First-principles data

compound & system & theory & remark & result \\
\hline
amorphous InGaZnO4 with 6.9 OH per nm² & surface Ga atom (bonded to 5 O; 4.4 Å below the adsorbate-free surface's top heavy atom) beside the adsorbed product of the step O-AlMeCl* + H2O → O-AlCl(OH)* + CH4 (earlier: AlMe2Cl monomer binds at O-H and loses Me as CH4), coverage 0.86 per nm² & r2SCAN ΔSCF on r2SCAN+rVV10 geometries & its lab check passed, but had no case like this; one small patch, and a learned potential made the glass; the surface is metastable, as it has a lower form; its calibration, in a metal, may not carry over; the product may have lower forms & BE(Ga 2p3/2) relative to E_vac of the surface prior to adsorption (single-line experimental calibration) 1121.98 eV \\
gas-phase reaction MoOF → MoO + F & - & a collision-limit estimate on CCSD(T)//PBE0-D3(BJ) with Lindemann falloff & not checked against measurements & decadic logarithm of the maximum rate coefficient in s⁻¹ at 300 °C in 100 Pa of N2 -43.2 \\